When a GeSe(100) (Pnma)/RbH(110) (Fm3̄m) stack is calculated with r2SCAN+rVV10, the work of separation is 0.543 J/m², the shortest distance across is 1.66 Å and the interface dipole is 2.65 eV.